Calculated properties

With PBE, we obtain for O4 Ti1 V1(010) in Pc (9.1 Å thick film) (remark: doubtful: it includes the strain energy of another functional's geometry) a γ_surf of 0.59 J m-2. With PBE+U, we obtain for rutile TiO₂(110) in P4₂/mnm (9.7 Å thick film) (remark: doubtful: it includes the strain energy of another functional's geometry) a γ_surf of 0.95 J m-2. In the lab, TiO2 (rutile, P42/mnm) shows a mean surface energy of 2.2 J/m² (calorimetry). With CHGNet 0.3.0 (machine-learned potential), we obtain for the (010) surface of SnSiO4 in Cmmm (6.4 Å film) a γ_surf of 0.86 J m-2. Calculations on the (110) surface of Ru2HgSi in P4/mmm (6.2 Å film) with PBE (remark: doubtful: it includes the strain energy of another functional's geometry) yield a γ_surf of 1.34 J m-2. With PBE, we obtain for Ni1 Pt1 Si2(100) in Pmn2₁ (3.5 Å thick film) a γ_surf of 1.54 J m-2. Calculations on the (001) surface of rock-salt TiN in Fm-3m (12.8 Å film) with PBE+rVV10L (remark: doubtful: it includes the strain energy of another functional's geometry) yield a γ_surf of 1.57 J m-2. With PET-MAD-S 1.6 (machine-learned potential), we obtain for the (010) surface of PtCu3 in C2/m (6.8 Å film) a γ_surf of 1.95 J m-2. Calculations on ordered Ga₀.₈Al₀.₂P(112̄0) in R3m (3.8 Å thick film) with LDA (remark: doubtful: it includes the strain energy of another functional's geometry) yield a γ_surf of 0.86 J m-2.